Calculated properties

rev-vdW-DF2//r2SCAN+rVV10 gives tricarbonyl(trimethylenemethane)ruthenium adsorbed on a full inhibitor layer of iodoethane (bound by EtI → C2H5* + I*; 1.7 per nm²), less one molecule per cell, on clean TiN(100) (1.78 nm² cell) (remark: not checked against measurements; a better pose may have been missed; its electronic state is in doubt) a molecular adsorption energy (negative if bound) of -0.88 eV.